| Formula | Symmetry | Case | Method | Remark | Result |
|---|---|---|---|---|---|
| MgO | Fm-3m | Li on Mg's site, in its lowest form at each charge | HSE | not checked against measurements | relaxation volume in charge state 0 0.4 Å³ |
| clean Ru(0001) | - | full inhibitor layer of 1,2,4-triazole (bound by triazole → C2H3N3*), 1.57 nm² periodic slab, molecular surface concentration 3.8 nm⁻² | rev-vdW-DF2//r2SCAN+rVV10 | r2SCAN+rVV10 missed its lab check on layers' densities and losses | mean energy of reaction per molecule -2.90 eV; reaction energy of re-inserting the least stable molecule into the layer -2.91 eV |
| anatase TiO2 with 1 Sr for Ti and 2 interstitial H in 8 formula units | - | lowest arrangement found, stress-free, space group P2, the ideal anatase cell's axes a ≤ b | PBEsol on r2SCAN+rVV10 geometries | this method missed its lab check | electronic dielectric constant along a 5.82; clamped-ion permittivity along the b axis 5.82; high-frequency dielectric constant along c 5.34 |
| quartz (SiO₂) | #154 | pair made of a Cu interstitial and Si-site B (Cuᵢ–B(Si)), charge -1, spin 1/2, about C2 symmetry, nucleus: Cu with 2 O at 2.07 Å and 1 Si at 2.34 Å, part of the defect and with the most spin | PBEsol on HSE06 geometries | not checked against measurements; this charge is never the stable one | C_Q(⁶³Cu) -24.8 MHz |
| monoclinic HfO₂ | #14 | Hf-site vanadium | r2SCAN with HSE06 band edges | this method missed its lab check | highest thermodynamically stable charge state 1 e; lower limit of the stable charge states -2 e |
| gaseous MoPhF5 | - | name: pentafluoro(phenyl)molybdenum | ωB97M-V//ωB97X-D3(BJ) | - | Mo(4d) character of the attached electron's orbital at the anion's equilibrium geometry 69 %; F(2p) character of the attached electron's orbital at the anion's equilibrium geometry 24 %; contribution from outside the free atoms' occupied shells to the extra electron's orbital in the optimised anion 6 %; root-mean-square radius of the excess electron's orbital at the optimized anion geometry 1.3 angstrom |
| bare TiN(100) surface | - | reaction [C2H6N]* + Ru(PhEt)(Et-chd) → [C2H6N]Ru(PhEt)* + Et-chd (Ru(PhEt)(Et-chd) = (1-ethyl-1,4-cyclohexadiene)(ethylbenzene)ruthenium) at a full inhibitor layer of bis(dimethylamino)dimethylsilane (bound by SiMe2(NMe2)2 → SiC4H12N* + C2H6N*; 1.1 per nm²), surface cell area 1.78 nm² | rev-vdW-DF2//r2SCAN+rVV10 | not checked against measurements; from a constrained structure, not a true saddle; its electronic state is in doubt | E_TS − E_IS, with the adsorbed state as initial state (IS) 3.14 eV |
| (101̄0) 180° domain wall in wurtzite Zn₀.₈₃₃Mg₀.₁₆₇O | - | inversion domain boundary of zigzag IDB* type, one randomly generated alloy arrangement with 216 sites | r2SCAN+rVV10 | not checked against measurements | domain wall energy 178 mJ/m²; average domain wall migration barrier per unit area for a one-step advance of a flat wall 232 mJ/m² |
| reaction GeCl₂(NH₃)(g) + e⁻ → GeCl(NH₃)⁺(g) + Cl(g) + 2e⁻ | - | - | B2GP-PLYP-D3(BJ)//ωB97X-D3(BJ) | not checked against measurements | thermodynamic threshold energy at 0 K 10.38 eV |
| amorphous phase of Al₃O₃N | - | one H2 molecule, energetically preferred site in one glass model, centered 2.21 Å from the nearest atom of the unperturbed network, closest approach H–O at 2.04 Å | r2SCAN+rVV10 | not checked against measurements; a learned potential made the glass; for the intact gas, which may also react with the glass | E(host + dissolved gas) − E(host) − E(free gas) 0.59 eV; zero-point correction to the dissolution energy 0.20 eV |
| diamond cubic Si | #227 | substitutional Mo impurity (Mo(Si)), net spin moment: 2 μB for charge 0, 1 μB for charge -1 | DD-r2SCAN | such values missed their lab check | ΔE_rel at q = 0, initial geometry q = -1 0.06 eV; HR factor, q = 0, starting at the q = -1 geometry 1.7; accepting-mode phonon energy ħΩ for charge state 0, along the 0/-1 configuration coordinate 35 meV; ΔE_rel at q = -1, initial geometry q = 0 0.06 eV; HR factor, q = -1, starting at the q = 0 geometry 1.7; accepting-mode phonon energy ħΩ for charge state -1, along the 0/-1 configuration coordinate 36 meV |
| iridium (111) surface with adsorbed HCOO | - | supercell area of 1.03 nm² | RPBE//rev-vdW-DF2 | a forced packing, past saturation | coverage-dependent average formation energy per adsorbate, θ = 10.7 nm⁻², relative to H₂O, CH₄ and H₂ in the gas phase 3.13 eV; coverage-dependent average formation energy per adsorbate, θ = 11.6 nm⁻², relative to H₂O, CH₄ and H₂ in the gas phase 3.48 eV |
| 4H hexagonal CaGeO3 | - | stress-free | LDA | not checked against measurements; the 4H hexagonal cell's phonons weren't tested | E − E_perovskite 342.6 meV per formula unit |
| single O vacancy in the near-interface region of an amorphous Al₂O₃/(2̄01)-oriented β-Ga₂O₃ structure | - | 5.0 Å into the amorphous Al2O3 from interface 1, total charge +1, reaction: H in the O vacancy → the vacancy + H on a nearby anion | r²SCAN | one path at one site in one model; the reactants have a lower arrangement; not checked against measurements | E_a,fwd 2.71 eV; ΔE = E_final − E_initial 2.21 eV |
| bare α-Al2O3(0001) | - | recoil ejection of Al from the surface, kick 25° from the outward normal at a random open azimuth to the Al atom, which has 3 Al-O bonds to the surface and is outermost, 1.37 nm² cell at 0 K, one trajectory after a recoil of 18.42 eV | r2SCAN molecular dynamics | - | maximum force opposing ejection of the Al atom 6.97 eV/Å; outward normal displacement of Al at peak force 0.90 angstrom; outgoing angle θ_out measured from the normal as the Al gets clear of the surface 41 deg; lateral KE of the ejected Al as it comes clear 1.33 eV; lattice kinetic energy as the departing Al atom clears the slab 1.03 eV; max. displacement in the slab as the Al gets clear 0.29 angstrom |
| an isolated pair of neutral Si and Cu atoms | - | lowest electronic state found, classical scattering by the repulsive part of the potential, by centre-of-mass energy | scalar-relativistic PBE0 | not checked against measurements | momentum-transfer cross section at 100 eV 2.85 Å²; momentum-transfer cross section at 300 eV 1.74 Å²; momentum-transfer cross section at 1000 eV 0.877 Å²; momentum-transfer cross section at 3000 eV 0.408 Å² |
| W in place of one Rh atom 2.2 Å below the Rh(111) surface | - | - | r2SCAN+rVV10 on rescaled rev-vdW-DF2 geometries | the same calculation in rev-vdW-DF2 missed its lab check on pure metals; the slab may have a lower magnetic state | substitution energy of W for Rh relative to bulk W and bulk Rh -1.61 eV; segregation energy E_seg with respect to the same type of site at a depth of 4.3 Å (negative if this site is favoured) -0.53 eV |
| gas-phase ion-pair formation e⁻ + SiCl3(NEt2) → SiCl2(NEt2)⁺ + Cl⁻ + e⁻ | - | - | r2SCAN-D4//ωB97X-D3(BJ) | not checked against measurements | thermodynamic threshold energy at 0 K 7.63 eV |
| Mo2NiB2 | Immm | r2SCAN structure, axes a < b < c | HSE06 + Boltzmann transport with a constant mean free path | the same calculation in r2SCAN missed its lab check | initial slope dρ_H/dB of the ordinary Hall resistivity for B ∥ a at 295 K (negative if electron-like) 0.266 ×10⁻¹⁰ m³/C; normal Hall coefficient at 295 K (low field along b, negative for n-type conduction) -6.87 ×10⁻¹⁰ m³/C; low-field ordinary R_H (295 K, H ∥ c) 2.64 ×10⁻¹⁰ m³/C; ordinary R_H at 295 K (low-field limit, directional average, negative if electron-like) -1.32 ×10⁻¹⁰ m³/C |
| gas-phase ion-pair formation e⁻ + AcOMe → CH3OC(O)CH2⁺ (rearranged) + H⁻ + e⁻ | - | parent molecule: methyl acetate | CCSD(T)//ωB97X-D3(BJ) | not checked against measurements | thermodynamic threshold energy at 0 K 11.94 eV |
| gas-phase reaction Te(nPr)Cl → TeCl + nPr | - | - | PBE0-D3(BJ) | spin-orbit coupling is treated only roughly | BDE_298 213.5 kJ mol⁻¹; ΔS_rxn at 298 K and 1 bar 167 J/(mol K) |
| amorphous Si₃N₄ film surface with NH₂ and NH site densities of 4.3 and 4.3 nm⁻², respectively | - | reaction N-H* + Ru(tmm)(CO)3 → N-Ru(CO)3(tmm·H)* (Ru(tmm)(CO)3 = tricarbonyl(trimethylenemethane)ruthenium) at a full inhibitor layer of HCOOH (bound by HCOOH + NH2* → CHO2* + NH3; 4.3 per nm²), surface cell area 1.16 nm² | r2SCAN+rVV10 | not checked against measurements; its edge-sharing tetrahedra may be unusually reactive; one patch of a glass that a learned potential made; the slab has a lower form | ΔE_rxn (separated reactants → adsorbed products) -0.12 eV |
| wurtzite AlN | #186 | N-site H (H(N)), charge-neutral defect, H relaxed from the lattice site to an interstitial-like position next to a vacancy | GGA-PBEsol | - | interatomic distance between H and the 3rd through 4th nearest of the nitrogen atoms neighboring it or its unrelaxed position 2.30 angstrom; stretching constant k(H–N) for the 3rd–4th nearest N among atoms neighboring H or its starting site 2.5 eV/Å²; H–Al distance (4th nearest Al among the neighbors of H and of its original site) 3.27 angstrom; longitudinal spring constant between hydrogen and its 4th nearest aluminum atom among the neighbors of its relaxed and initial positions 0.0 eV/Å²; H–Al distance (5th nearest Al among the neighbors of H and of its original site) 3.28 angstrom; longitudinal spring constant between hydrogen and its 5th nearest aluminum atom among the neighbors of its relaxed and initial positions -0.2 eV/Å² |
| the gas-phase dissociative ionization e⁻ + InMe2(NMe3) → InMe2 + NMe3⁺ + 2 e⁻ | - | - | B2GP-PLYP-D3(BJ)//ωB97X-D3(BJ) | not checked against measurements | thermodynamic threshold energy at 0 K 8.42 eV |
| a-InGaZnO₄ functionalized with OH at 6.9 groups/nm² | - | surface O atom (bonded to Zn and Ga, and to Al of the adsorbate; 0.6 Å below the adsorbate-free surface's top heavy atom) beside the adsorbed product of the step O-AlMe(OiPr)* + H2O → O-Al(OH)(OiPr)* + CH4 (earlier: AlMe2(OiPr) monomer binds at O-H and loses Me as CH4), coverage 0.86 × 10¹⁴ cm⁻² | PBEsol ΔSCF on r2SCAN+rVV10 geometries | its lab check passed, but had no case like this; one small patch, and a learned potential made the glass; the surface is metastable, as it has a lower form; the product may have lower forms | O 1s XPS binding energy referred to the vacuum level of the surface before adsorption and calibrated to a single measured peak 535.23 eV; O 1s binding energy shift relative to the substrate peak 0.59 eV |
| the reaction Mo(CH2CHCH2)4(g) + 6 O2(g) → Mo(s) + 12 CO(g) + 10 H2(g) | - | - | rev-vdW-DF2 | this method missed its lab check, putting depositions too far uphill | reaction energy (electronic) -9.52 eV; Δ_rG at 200 °C, p_i = 1 bar for every gas -22.25 eV; Δ_rG at 300 °C, p_i = 1 bar for every gas -24.41 eV; Δ_rG at 400 °C, p_i = 1 bar for every gas -26.58 eV |
| isolated O⁰–Ti⁰ atom pair | - | collision: head-on, energy: CM frame, electronic state: lowest found | scalar-relativistic PBE0 | not checked against measurements | apsis of the collision at 1 eV 1.193 angstrom; apsis of the collision at 3 eV 1.158 angstrom; apsis of the collision at 10 eV 1.067 angstrom; apsis of the collision at 30 eV 0.921 angstrom; apsis of the collision at 100 eV 0.731 angstrom; apsis of the collision at 300 eV 0.556 angstrom |
| WSe₂ (2H polytype, P63/mmc) containing 5.0×10²⁰ Ta atoms per cm³ on 3.12% of its W lattice sites | - | bulk layered phase, periodic dopants (q = 0), cell fixed to the undoped r2SCAN+rVV10 lattice | r2SCAN on r2SCAN+rVV10 geometries | not checked against measurements | spin-orbit-induced change in the band-filling energy E_v − E_F of the undoped host at equivalent rigid-band hole doping -0.053 eV |
| HCN adsorbed on the Co/Si-terminated CoSi(100) surface | - | - | detailed balance with unit sticking on rev-vdW-DF2 | this method missed its lab check on binding energies | log10 of the desorption rate constant in s⁻¹ at 200 °C 3.6; log10 of the desorption rate constant in s⁻¹ at 300 °C 5.8; log10 of the desorption rate constant in s⁻¹ at 400 °C 7.4 |
| vacant Si site near the SiO₂/4H-SiC interface, SiO₂ on both polar faces | - | 5.8 Å into the 4H-SiC from interface 1, the Si face, (0001), of 4H-SiC against SiO2, at a site bonded to 4 C, Fermi level at the VBM of 4H-SiC, against Si | HSE | one site in one model; not checked against measurements | formation energy (q = -1) 9.15 eV; formation energy (q = -2) 11.48 eV; formation energy (q = -3) 14.61 eV |
| gas-phase electron-impact dissociative ionization e + CF₃COF → CF₃⁺ + FCO + 2e | - | parent molecule: trifluoroacetyl fluoride | PBE0-D3(BJ)//ωB97X-D3(BJ) | - | thermodynamic threshold energy at 0 K 12.77 eV |
| interstitial molecular O₂ in amorphous In-Ga-Zn-O with In:Ga:Zn of 1:3:6 | - | at the edge of a void, settling at charge 0 as a triplet O₂ molecule attached by a 2.43 Å O–Zn bond, the remaining O having zero metal coordination | HSE06 (relaxed in HSE06) | a learned potential made the glass; not checked against measurements, and a related check on crystals missed; one site in one model | E_CBM - E(0/-2) 0.65 eV; E_CBM - E(0/-1) 0.96 eV; E_CBM - E(-1/-2) 0.33 eV |